First-principles data

At the DFT-r2SCAN level, Sr₂Mg₁₅Zn₂ in R3̄m shows a maximum ρλ over the transport axes of 23.4 ×10⁻¹⁶ Ω m².

According to DFT-r2SCAN, Y₅Sn₂Ge₂ in Cmce has a number of 4s electrons per germanium atom in filled states of 1.4, a barycentre of the filled part of the Ge 4s band referenced to the Fermi energy of -8.17 eV, a number of 4p electrons per germanium atom in filled states of 3.2 and a barycentre of the filled part of the Ge 4p band referenced to the Fermi energy of -2.00 eV.

According to DFT-r2SCAN, Sr₂Mg₆Zn₃ in P6̄2m has a bulk modulus of 34 GPa.

According to DFT-r2SCAN, Li₃Au₄Al in I4/mmm has a CIELAB lightness L* of 91, an a* of -1, a CIELAB yellow-blue coordinate b* of 1 and a chroma (C*ab) of 1.

At the r2SCAN+rVV10 level, K4RhSbCl12 in P4/mmm shows a principal component of the electric field gradient at the potassium site of -0.65 ×10²¹ V/m², a K-site field-gradient asymmetry parameter of 0.01, a K NQCC (absolute value) of 0.955 MHz, a position of the highest-frequency peak in the potassium NQR spectrum of 0.477 MHz, a principal component of the electric field gradient at the rhodium site of 0.28 ×10²¹ V/m² and a Rh-site field-gradient asymmetry parameter of 0.00.

At the DFT-r2SCAN level, ZnPtRh₂O₆ in Cmmm shows a Zn 3d contribution to N(EF) in states per eV per Zn atom of 0.028, a Pt 5d contribution to N(EF) in states per eV per Pt atom of 0.68, a Rh 4d contribution to N(EF) in states per eV per Rh atom of 1.11 and an O 2p contribution to N(EF) in states per eV per O atom of 0.27.

According to DFT-r2SCAN, Co₂Ru₂Ir₅ in P1̄ has a ΔHf of 0.04 eV/atom.

At the DFT-r2SCAN level, LaCe₂Cu₄Si₄ in Immm shows a number of 4f electrons per cerium atom in filled states of 1.1, a barycentre of the filled part of the Ce 4f band referenced to the Fermi energy of -0.34 eV, a number of 3d electrons per copper atom in filled states of 9.7, a barycentre of the filled part of the Cu 3d band referenced to the Fermi energy of -3.51 eV, a number of 3p electrons per silicon atom in filled states of 3.2 and a barycentre of the filled part of the Si 3p band referenced to the Fermi energy of -2.66 eV.

According to DFT-r2SCAN, Ba3Pt2Zn9 in Immm has a spectral extent of optical hyperbolicity of 0.00 eV and a mean interband ε″ (800–2500 nm) of 31.

At the r2SCAN+rVV10 level, Cs₄CeAc₃S₈ in R3̄m shows a V/N of 33.8 Å3/atom.

At the r2SCAN+U+rVV10 shifted to the HSE06 gap level, Ti₂IBr₂Cl in Pmn2₁ shows a calculated blueshift of the absorption onset from the bandgap of 0.19 eV, a direct absorption onset at α = 10 μm⁻¹ of 3.76 eV, an α at 589 nm (direct transitions only) of 0.00 per μm and a maximum theoretical PV efficiency for a 0.5-micrometer-thick absorber (direct absorption only) of 6.3 %.

According to DFT-r2SCAN, PbZrO₃ in Cm has a mh* along b of 0.52 m0, a mh* (∥ c) of 0.89 m0 and an a-axis hole mass mh,a of 1.2 m0.

According to DFT-r2SCAN, Sm₃CuGeS₇ in P6₃ has a Ge NQCC (absolute value) of 10.9 MHz and a position of the highest-frequency peak in the germanium NQR spectrum of 1.82 MHz.

At the DFT-r2SCAN level, AgInTiS3 in Cmcm shows a principal component of the electric field gradient at the titanium site of 3.24 ×10²¹ V/m², a Ti-site field-gradient asymmetry parameter of 0.35, a Ti NQCC (absolute value) of 19.4 MHz and a position of the highest-frequency peak in the titanium NQR spectrum of 4.10 MHz.

At the DFT-r2SCAN level, KSb(NO₃)F₃ in Pbca shows a calculated Eg (direct) of 3.73 eV and a calculated electronic band gap Eg with SOC included of 3.71 eV.

According to DFT-r2SCAN, Cr₂Ni₅Ru in Immm has an average Bader volume of Cr of 10.3 Å³, an average Bader volume of Ni of 11.5 Å³ and an average Bader volume of Ru of 14.8 Å³.

According to DFT-r2SCAN, C40 CrSi₂ has a ΔHf of -0.25 eV/atom. Experimentally, CrSi2 (P6222) has a formation enthalpy of -0.3472 eV/atom (hexagonal, 298 K).

At the r2SCAN+rVV10 level, Ag₂Bi₂NpS₆ in C2/m shows a conduction-band density-of-states effective mass of 7.8 m0, a Nc at 300 K of 5.4e+20 cm^-3, an energy difference from the first conduction band to the next with the same spin of 0.01 eV, a hole effective mass mp* of 0.56 m0, a density of states effective mass of holes of 0.85 m0 and a Nv at 300 K of 2e+19 cm^-3.

According to DFT-r2SCAN, Zr2TaIn in P4/mmm has a CIELAB lightness L* of 75, an a* of 3, a CIELAB yellow-blue coordinate b* of -4 and a chroma (C*ab) of 5.

According to DFT-r2SCAN, PdGaSn₃ in C2/m has an unscreened free-carrier plasma energy ħω_p of 4.52 eV, a minimum unscreened plasma energy over polarizations of 3.66 eV, a ħω of the lowest plasmon of 13.66 eV, a plasmonic figure of merit −ε′/ε″ at 633 nm of 0.55, a total solar absorptance of an opaque surface of 26 % and a daylight transmission at 10 nm thickness of 13 %.

According to DFT-r2SCAN, Y₆ZnGe₂S₁₄ in P3 has an in-plane (ab) hole effective mass of 2.3 m0 and a mh* (∥ c) of 6.8 m0.

At the DFT-r2SCAN level, HfTi₂AuC in P4/mmm shows a C11 of 376 GPa, a C12 of 87.2 GPa, a C13 of 75.6 GPa, a C33 of 387 GPa, a C44 of 98.7 GPa and a C66 of 106 GPa.

According to r2SCAN+rVV10, C₂₀H₁₈OS in P2₁ has a mean atoms-in-molecules (AIM) charge on C of 0.01 e, a mean atoms-in-molecules (AIM) charge on H of 0.04 e, a mean atoms-in-molecules (AIM) charge on O of -1.22 e and a mean atoms-in-molecules (AIM) charge on S of 0.30 e.

According to DFT-r2SCAN, Y₂MgIr in P4/mmm has a volume-normalised absorption cross-section of a small spherical particle in water over 400–700 nm of 21 μm²/μm³ and a volume-normalised absorption cross-section of a small spherical particle in water over 700–1350 nm of 9.0 μm²/μm³.